Computed values

According to DFT-HSE06, lithium lutetium telluride (LiLuTe2) (No. 156) (temperature: 300) has a lattice thermal conductivity along c at 300 K by the Boltzmann equation in HSE06 of 2.81 W/(m K). According to DFT-HSE06, barium strontium uranium nitride (BaSr2UN4) (No. 42) (temperature: 300) has a lattice thermal conductivity along c at 300 K by the Boltzmann equation in HSE06 of 3.04 W/(m K). According to DFT-HSE06, LuYO2(O2) (No. 8) (temperature: 300) has a lattice thermal conductivity along c at 300 K by the Boltzmann equation in HSE06 of 11.69 W/(m K). According to DFT-HSE06, Mg2GeO4 (Imma) (temperature: 300) has a lattice thermal conductivity along c at 300 K by the Boltzmann equation in HSE06 of 17.38 W/(m K). According to DFT-HSE06, CuGa2AsTe2 (I-4m2) (temperature: 300) has a lattice thermal conductivity along c at 300 K by the Boltzmann equation in HSE06 of 7.62 W/(m K). Experimentally, CaMgSiO4 (Pnma) has a thermal conductivity of 3.19 W/(m K) (monticellite, 298 K). According to DFT-HSE06, monticellite (CaMgSiO4) (Pnma) (temperature: 300) has a lattice thermal conductivity along c at 300 K by the Boltzmann equation in HSE06 of 6.69 W/(m K). According to DFT-HSE06, silver cadmium gallium telluride (AgCdGaTe3) (No. 21) (temperature: 300) has a lattice thermal conductivity along c at 300 K by the Boltzmann equation in HSE06 of 2.12 W/(m K). In the lab, CdS (P63mc) shows a thermal conductivity of 16 W/(m K) (greenockite, along c). At the DFT-HSE06 level, wurtzite CdS (temperature: 300) shows a lattice thermal conductivity along c at 300 K by the Boltzmann equation in HSE06 of 17.77 W/(m K).